Computed values

* Q³ α-cristobalite SiO₂(101) surface (4.9 SiOH nm⁻²), band of the symmetric C-H stretch of CH3 bonded to Si (2 modes per cell) at the reacting site after the step O-H* + SiMe3(NC4H8) → O-SiMe2(NC4H8)* + CH4, 1.6 nm² supercell: PBEsol (remark: not checked against measurements; the product may have lower forms; rough, from few k-points) IIR per cell (in-plane, x + y) 2.9 km/mol